| Crystal | Space group | Case | experimental value | Functional | Remark | Result |
|---|---|---|---|---|---|---|
| GaNbF8 | Amm2 | on the lattice of InNbF8 | - | TASK | - | reflectivity at 589 nm 4.336 %; refractive index at 589 nm 1.526; extinction coefficient κ (λ = 589 nm) 0.000; refractive index at 193 nm 1.762; extinction coefficient κ (λ = 193 nm) 0.132 |
| BaAg2As2 | I4/mmm | - | - | TPSS | - | reflectivity at 589 nm 37.54 %; refractive index at 589 nm 2.740; extinction coefficient κ (λ = 589 nm) 1.887; refractive index at 193 nm 1.382; extinction coefficient κ (λ = 193 nm) 1.797 |
| SbTeSe3 | P21/m | - | - | r2SCAN+D4 | - | reflectivity at 589 nm 37.71 %; refractive index at 589 nm 2.537; extinction coefficient κ (λ = 589 nm) 1.944; refractive index at 193 nm 1.263; extinction coefficient κ (λ = 193 nm) 1.566 |
| Zr2Ta3Cr | R-3m | - | - | DFT (PBEsol) | - | reflectivity at 589 nm 61.74 %; refractive index at 589 nm 4.054; extinction coefficient κ (λ = 589 nm) 4.104; refractive index at 193 nm 1.392; extinction coefficient κ (λ = 193 nm) 2.707 |
| VTi2Si3C6 | P3m1 | - | - | DFT (PBEsol) | - | reflectivity at 589 nm 42.38 %; refractive index at 589 nm 4.204; extinction coefficient κ (λ = 589 nm) 1.450; refractive index at 193 nm 1.952; extinction coefficient κ (λ = 193 nm) 1.680 |
| cubic perovskite PbVO3 | - | - | - | DFT (PBEsol) | doubtful | reflectivity at 589 nm 23.12 %; refractive index at 589 nm 2.823; extinction coefficient κ (λ = 589 nm) 0.268; refractive index at 193 nm 2.393; extinction coefficient κ (λ = 193 nm) 1.843 |
| CuAl3In2Se8 | P-4 | - | - | GW (G₀W₀@HSE06) | - | reflectivity at 589 nm 21.77 %; refractive index at 589 nm 2.747; extinction coefficient κ (λ = 589 nm) 0.073; refractive index at 193 nm 2.777; extinction coefficient κ (λ = 193 nm) 1.539 |
| HfS5 | Cmcm | on the lattice of TiS5 | - | rev-vdW-DF2 | doubtful | reflectivity at 589 nm 38.22 %; extinction coefficient κ (λ = 589 nm) 1.639 |
| TaTi3C2Ge2 | Pmm2 | +1.6% uniaxial strain along [001] | - | LAK | - | reflectivity at 589 nm 46.23 %; refractive index at 589 nm 3.484; extinction coefficient κ (λ = 589 nm) 2.410; refractive index at 193 nm 1.596; extinction coefficient κ (λ = 193 nm) 2.411 |
| L12 PtNi3 | Pm-3m | +1.2% shear strain between [110] and [001] | - | DFT (PBEsol) | - | reflectivity at 589 nm 70.92 %; refractive index at 589 nm 2.396; extinction coefficient κ (λ = 589 nm) 4.629; refractive index at 193 nm 1.395; extinction coefficient κ (λ = 193 nm) 1.729 |
| hexagonal graphite (C) | - | - | refractive index 2.52 (graphite, at 550 nm, ellipsometry) | MS2 | - | reflectivity at 589 nm 27.36 %; refractive index at 589 nm 2.515; extinction coefficient κ (λ = 589 nm) 1.222; refractive index at 193 nm 0.789; extinction coefficient κ (λ = 193 nm) 0.607 |
| Ta8SeS3 | I4mm | at 12 GPa | - | r2SCAN+rVV10 | doubtful: the k-mesh, or the interpolation on it, may be too coarse | reflectivity at 589 nm 54.06 %; refractive index at 589 nm 3.153; extinction coefficient κ (λ = 589 nm) 3.195 |
| ScPt2Hg | P4/mmm | - | - | M11-L | - | reflectivity at 589 nm 51.93 %; refractive index at 589 nm 3.126; extinction coefficient κ (λ = 589 nm) 2.998; refractive index at 193 nm 1.118; extinction coefficient κ (λ = 193 nm) 1.723 |
| ScB3N4 | P-43m | P-42m order | - | HSE06+BSE | - | reflectivity at 589 nm 17.99 %; refractive index at 589 nm 2.473 |
| BaLaFeTiO6 | I-4 | - | - | HSE06+BSE | not the ground state | reflectivity at 589 nm 16.69 %; refractive index at 589 nm 2.382 |
| Al6N2P3Sb | Pm | - | - | DFT (r2SCAN) | - | reflectivity at 589 nm 24.84 %; refractive index at 589 nm 2.947; extinction coefficient κ (λ = 589 nm) 0.325; refractive index at 193 nm 2.067; extinction coefficient κ (λ = 193 nm) 2.329 |
| CSe2 | P63/mmc | - | - | DFT (r2SCAN) | - | reflectivity at 589 nm 41.33 %; refractive index at 589 nm 3.329; extinction coefficient κ (λ = 589 nm) 1.989; refractive index at 193 nm 0.818; extinction coefficient κ (λ = 193 nm) 2.494 |
| NaFeO6I | P312 | at 5 GPa | - | hybrid DFT (HSE06) | - | reflectivity at 589 nm 12.98 %; refractive index at 589 nm 2.127; extinction coefficient κ (λ = 589 nm) 0.000; refractive index at 193 nm 2.198; extinction coefficient κ (λ = 193 nm) 0.852 |
| HfPtS3Te | P3m1 | - | - | DFT (LDA) | - | reflectivity at 589 nm 39.49 %; refractive index at 589 nm 3.638; extinction coefficient κ (λ = 589 nm) 1.594; refractive index at 193 nm 1.926; extinction coefficient κ (λ = 193 nm) 2.028 |
| PF3 | Ama2 | - | - | evGW0@PBEsol | doubtful: the result may owe much to the strain of another method's geometry | reflectivity at 589 nm 2.195 %; refractive index at 589 nm 1.348; refractive index at 193 nm 1.406; extinction coefficient κ (λ = 193 nm) 0.000 |
| MoBO4 | I-4 | - | - | DFT (PBEsol) | - | reflectivity at 589 nm 14.60 %; refractive index at 589 nm 2.123; extinction coefficient κ (λ = 589 nm) 0.438; refractive index at 193 nm 1.609; extinction coefficient κ (λ = 193 nm) 1.306 |
| Zr2GeSbTe2 | P-4m2 | - | - | r2SCAN+D3(BJ) | - | reflectivity at 589 nm 49.30 %; refractive index at 589 nm 4.193; extinction coefficient κ (λ = 589 nm) 2.472; refractive index at 193 nm 1.240; extinction coefficient κ (λ = 193 nm) 2.569 |
| YO2 | P42/mnm | - | - | DFT (PBEsol) | - | reflectivity at 589 nm 60.27 %; refractive index at 589 nm 0.378; extinction coefficient κ (λ = 589 nm) 1.380; refractive index at 193 nm 2.506; extinction coefficient κ (λ = 193 nm) 0.235 |
| Au2ZnSnS4 | I-42m | - | - | PBEsol+U | - | reflectivity at 589 nm 25.43 %; refractive index at 589 nm 2.902; extinction coefficient κ (λ = 589 nm) 0.584; refractive index at 193 nm 2.195; extinction coefficient κ (λ = 193 nm) 1.690 |
| CsVBr6 | F-43m | - | - | hybrid DFT (HSE06) | doubtful: two programs disagree under PBEsol | reflectivity at 589 nm 28.93 %; refractive index at 589 nm 2.576; extinction coefficient κ (λ = 589 nm) 1.308 |
| Nb7Si | I4/mmm | on the lattice of V7Si | - | DFT (r2SCAN) | - | reflectivity at 589 nm 70.73 %; refractive index at 589 nm 4.038; extinction coefficient κ (λ = 589 nm) 5.459; refractive index at 193 nm 2.089; extinction coefficient κ (λ = 193 nm) 3.154 |
| Cr4NiGaC2 | P-6m2 | - | - | MN12-L | - | reflectivity at 589 nm 59.59 %; refractive index at 589 nm 3.472; extinction coefficient κ (λ = 589 nm) 3.791; refractive index at 193 nm 2.119; extinction coefficient κ (λ = 193 nm) 2.873 |
| Au5Al2 | C2/c | - | - | DFT (PBEsol) | - | reflectivity at 589 nm 65.42 %; refractive index at 589 nm 2.216; extinction coefficient κ (λ = 589 nm) 3.910; extinction coefficient κ (λ = 193 nm) 1.602 |
| 4H-Ge | P63/mmc | +1.5% shear strain between [11-20] and [1-100] | unstrained Ge (diamond, Fd-3m): refractive index 3.99 | AM05 | doubtful: the k-mesh, or the interpolation on it, may be too coarse | reflectivity at 589 nm 49.35 %; refractive index at 589 nm 5.014 |
| simple cubic P | - | - | P (yellow, I-43m): refractive index 2.1168 | rev-vdW-DF2 | doubtful: the k-mesh, or the interpolation on it, may be too coarse | reflectivity at 589 nm 74.91 %; refractive index at 589 nm 1.857; extinction coefficient κ (λ = 589 nm) 4.631; refractive index at 193 nm 1.955; extinction coefficient κ (λ = 193 nm) 2.912 |
| TaNi3AlGa | P4mm | - | - | DFT (PBEsol) | - | reflectivity at 589 nm 39.57 %; refractive index at 589 nm 2.666; extinction coefficient κ (λ = 589 nm) 2.051; refractive index at 193 nm 1.679; extinction coefficient κ (λ = 193 nm) 2.599 |
| RePd6Au2 | C2/m | +1% biaxial strain in the (010) plane | - | AM05 | - | reflectivity at 589 nm 68.67 %; refractive index at 589 nm 2.824; extinction coefficient κ (λ = 589 nm) 4.630; refractive index at 193 nm 1.163; extinction coefficient κ (λ = 193 nm) 1.579 |